Computed values

We ran RPBE on r²SCAN geometries on a Na-on-Si substitution (Na_Si) in cobalt disilicide (Fm3̄m, #225) (rich limits set by the pure elements or spontaneous vacancies, ignoring other compounds) (remark: not checked against measurements) and found that its solution energy of Na under Co-rich conditions, relative to bulk Na is 2.68 eV and its solution energy of Na under Si-rich conditions, relative to bulk Na is 3.30 eV. When an Au-on-Ni substitution (Au_Ni) in nickel monosilicide (Pnma, #62) is calculated with RPBE on r²SCAN geometries (remark: not checked against measurements), the E_sol(Au), μ_Au = E_bulk(Au), μ_Ni = E_bulk(Ni) is 1.72 eV. We ran r²SCAN+rVV10 on r²SCAN geometries on interstitial Cu in amorphous TiSi₂O₆ (charge +1, Fermi level at mid-gap, mean over cells' lowest sites) (remark: not checked against measurements; a learned potential made the glass) and found that its dissolution energy relative to bulk Cu is 0.21 eV and its solution energy relative to a free Cu atom is -3.93 eV. We ran r2SCAN on an extra Ru atom in hydrogenated amorphous silicon carbonitride (SiCN:H) with 21% H (charge +3, Fermi level at mid-gap, mean over cells' lowest sites) (remark: not checked against measurements; the glass is a bond-switching model; the guest binds to a flaw of the glass in some cells; the glass settled further in some cells) and found that its dissolution energy relative to bulk Ru is 5.08 eV and its solution energy relative to a free Ru atom is -1.20 eV. We ran rev-vdW-DF2 on r²SCAN+rVV10 geometries on one H2 molecule in amorphous SiN:H network in which H makes up 20% of the atoms (Si₄₄N₆₂H₂₆ cell) (at one cell's lowest site, centred 2.26 Å from the nearest atom of the undisturbed glass, closest contact H to H 2.25 Å) (remark: not checked against measurements; the glass is a bond-switching model) and found that its solution energy (relative to the free gas, negative if bound) is -0.17 eV. When an extra Sr atom in amorphous Al2O3 (charge 0, mean over cells' lowest sites) is calculated with HSE06 on r²SCAN geometries (remark: not checked against measurements; a learned potential made the glass; charge or spin leaves the guest in some cells; the glass settled further in some cells), the solution energy relative to a free Sr atom is -0.98 eV. We ran r²SCAN on r²SCAN+rVV10 geometries on one N2 molecule in vitreous ZrO₂ (at one cell's lowest site, centred 2.21 Å from the nearest atom of the undisturbed glass, closest contact N to O 2.24 Å) (remark: not checked against measurements; a learned potential made the glass; for the intact gas, which may also react with the glass) and found that its solution energy (relative to the free gas, negative if bound) is 1.46 eV. When S bound to the Al vacancy in IrAl (Pm3̄m, #221) (S next to 6 Ir and 2 Al, including the vacancy's formation, S taken from H2S with release of H2, removed Al referred to the pure element) is calculated with r2SCAN (remark: not checked against measurements; the real crystal is probably full of vacancies, unlike this ideal one), the solution energy without ZPE correction is 5.22 eV and the heat of solution with zero-point correction is 5.14 eV. When interstitial Sn in amorphous AlN (charge +1, Fermi level at mid-gap, mean over cells' lowest sites) is calculated with r²SCAN+rVV10 on r²SCAN geometries (remark: not checked against measurements; a learned potential made the glass; the glass settled further in some cells), the dissolution energy relative to bulk Sn is 2.40 eV and the solution energy relative to a free Sn atom is -0.99 eV. We ran r²SCAN+rVV10 on r²SCAN geometries on interstitial Li in amorphous InGaZnO₄ (charge +1, Fermi level at mid-gap, mean over cells' lowest sites) (remark: not checked against measurements; a learned potential made the glass) and found that its dissolution energy relative to bulk Li is -3.55 eV and its solution energy relative to a free Li atom is -5.17 eV. We ran PBEsol on r²SCAN geometries on an excess Sb atom dissolved in methylated organosilicate (SiCOH), one –CH3 per Si (charge +2, Fermi level at mid-gap, mean over cells' lowest sites) (remark: not checked against measurements; the glass is a bond-switching model) and found that its dissolution energy relative to bulk Sb is 5.64 eV and its solution energy relative to a free Sb atom is 2.54 eV. We ran PBEsol on r²SCAN geometries on a Pt-on-Si substitution (Pt_Si) in pentatitanium trisilicide (P6₃/mcm, #193) (remark: not checked against measurements; a lower electronic state may exist) and found that its E_sol(Pt), μ_Pt = E_bulk(Pt), μ_Si = E_bulk(Si) is 0.65 eV. When Mn on Ti's site in TiC (Fm-3m) (rich limits set by the pure elements or spontaneous vacancies, ignoring other compounds) is calculated with PBEsol on r²SCAN geometries (remark: not checked against measurements), the solution energy of Mn under Ti-rich conditions, relative to bulk Mn is 1.41 eV and the solution energy of Mn under C-rich conditions, relative to bulk Mn is 0.74 eV. When one He atom in amorphous Ga2O3 (at one cell's lowest site, centred 2.3 Å from the nearest atom of the undisturbed glass, closest contact He to O 2.38 Å) is calculated with rev-vdW-DF2 on r²SCAN+rVV10 geometries (remark: not checked against measurements; a learned potential made the glass), the solution energy (relative to the free gas, negative if bound) is 0.28 eV. When one Ar atom in amorphous TiO2 (at one cell's lowest site, centred 2.11 Å from the nearest atom of the undisturbed glass, closest contact Ar to O 2.61 Å) is calculated with rev-vdW-DF2 on r²SCAN+rVV10 geometries (remark: not checked against measurements; a learned potential made the glass), the solution energy (relative to the free gas, negative if bound) is 1.28 eV. When B trapped at a vacancy of Rh in RhSi (Pnma) (B next to 3 Si and 2 Rh, including the vacancy's formation, B taken from α-rhombohedral B, removed Rh referred to the pure element) is calculated with r2SCAN (remark: not checked against measurements), the solution energy without ZPE correction is 3.79 eV. When interstitial Ir in amorphous Ni₆₀Nb₄₀ (relaxed from the largest voids, mean over sites) is calculated with r2SCAN (remark: not checked against measurements; a learned potential made the glass), the dissolution energy relative to bulk Ir is -0.60 eV and the insertion energy at the transition state of the easiest hop, with respect to bulk Ir is 0.93 eV. We ran r2SCAN on interstitial Al in amorphous Sc₂O₃ (charge +3, Fermi level at mid-gap, mean over cells' lowest sites) (remark: not checked against measurements; a learned potential made the glass; the glass settled further in some cells) and found that its dissolution energy relative to bulk Al is -4.34 eV and its solution energy relative to a free Al atom is -7.93 eV. We ran optB86b-vdW on r²SCAN geometries on Pt on Hf's site in HfN (Fm-3m) (remark: not checked against measurements) and found that its E_sol(Pt), μ_Pt = E_bulk(Pt), μ_Hf = E_bulk(Hf) is 5.00 eV. We ran RPBE on r²SCAN geometries on a Mo-on-Ni substitution (Mo_Ni) in nickel monoaluminide (Pm3̄m, #221) (remark: not checked against measurements) and found that its E_sol(Mo), μ_Mo = E_bulk(Mo), μ_Ni = E_bulk(Ni) is 1.78 eV. We ran PBEsol on r²SCAN geometries on an extra Ag atom in amorphous Ta50C25N25 (relaxed from the largest voids, mean over sites) (remark: not checked against measurements; a learned potential made the glass; the glass settled further at some sites) and found that its dissolution energy relative to bulk Ag is 1.64 eV. When interstitial Ni in amorphous CaMgSi₂O₆ (charge +1, Fermi level at mid-gap, mean over cells' lowest sites) is calculated with HSE06 on r²SCAN geometries (remark: not checked against measurements; a learned potential made the glass), the solution energy relative to a free Ni atom is -2.97 eV. When one iodine atom captured by a single vacancy in iridium (Fm3̄m, #225) (I next to 12 Ir, including the vacancy's formation, I taken from I2 gas) is calculated with PBEsol on rescaled r²SCAN geometries (remark: not checked against measurements), the solution energy without ZPE correction is 4.16 eV and the solution energy including r2SCAN zero-point energy is 4.17 eV. We ran r2SCAN on F bound to the Al vacancy in OsAl (Pm3̄m, #221) (F next to 2 Al, one Os atom moved from its own site to a site of Al, including the vacancy's formation, F taken from HF with release of H2, removed Al referred to the pure element) (remark: not checked against measurements) and found that its solution energy without ZPE correction is 3.89 eV and its heat of solution with zero-point correction is 3.81 eV. When C bound to the Al vacancy in titanium trialuminide (I4/mmm, #139) (the lowest of the inequivalent Al sites, C next to 2 Ti and 3 Al, including the vacancy's formation, C taken from diamond, removed Al referred to the pure element) is calculated with r²SCAN+rVV10 on rescaled r²SCAN geometries (remark: not checked against measurements), the solution energy without ZPE correction is 2.44 eV. We ran DD-PBE0 on r²SCAN geometries on interstitial K in amorphous Y₂O₃ (charge +1, Fermi level at mid-gap, mean over cells' lowest sites) (remark: not checked against measurements; a learned potential made the glass; the glass settled further in some cells) and found that its solution energy relative to a free K atom is -1.66 eV. When one nitrogen atom captured by a single vacancy in copper (Fm3̄m, #225) (N next to 5 Cu, including the vacancy's formation, N taken from N2 gas) is calculated with r²SCAN+rVV10 on rescaled r²SCAN geometries (remark: not checked against measurements), the solution energy without ZPE correction is 2.76 eV and the solution energy including r2SCAN zero-point energy is 2.77 eV. When a single Mo impurity atom in glassy SiO₂ with 1 OH group to 6 Si (charge +2, Fermi level at mid-gap, mean over cells' lowest sites) is calculated with HSE06 on r²SCAN geometries (remark: not checked against measurements; the glass is a bond-switching model; the glass settled further in some cells), the solution energy relative to a free Mo atom is -1.69 eV. We ran PBE0-D3(BJ) on r²SCAN+rVV10 geometries on one H2 molecule in Si₃₂C₁₆O₄₈H₃₂ supercell representing OSG (SiCOH) with one CH₂ bridge per three oxygen bridges (at one cell's lowest site, centred 2.84 Å from the nearest atom of the undisturbed glass, closest contact H to H 2.79 Å) (remark: not checked against measurements; the glass is a bond-switching model) and found that its solution energy (relative to the free gas, negative if bound) is -0.12 eV. When interstitial Cu in MoN (Pnma) is calculated with optB86b-vdW on r²SCAN geometries (remark: not checked against measurements; the perfect host can distort, which makes this less sure), the dissolution energy of Cu, referenced to bulk Cu is 6.40 eV. When an extra Al atom in amorphous Si4O5N2 (charge 0, mean over cells' lowest sites) is calculated with r²SCAN+rVV10 on r²SCAN geometries (remark: not checked against measurements; a learned potential made the glass; charge or spin leaves the guest in some cells), the dissolution energy relative to bulk Al is -0.05 eV and the solution energy relative to a free Al atom is -3.79 eV. When Cu on Ti's site in TiB2 (P6/mmm) (rich limits set by the pure elements or spontaneous vacancies, ignoring other compounds) is calculated with PBEsol on r²SCAN geometries (remark: not checked against measurements; may not be converged with the cell's size), the solution energy of Cu under Ti-rich conditions, relative to bulk Cu is 5.20 eV and the solution energy of Cu under B-rich conditions, relative to bulk Cu is 1.82 eV.